Simulation summary

the gas-phase reaction NHI2 → NHI + I was studied in PBE0-D3(BJ), where its r(N-I), leaving ligand, reactant geometry equals 2.070 Å, its summed Wiberg-Mayer bond order to the departing ligand equals 0.96, its relaxed stretching force constant of the bond being broken equals 212 N/m, its QTAIM charge of the leaving ligand in the reactant equals 0.28 e and its ΔE_elec for dissociation into unrelaxed fragments equals 166 kJ mol⁻¹.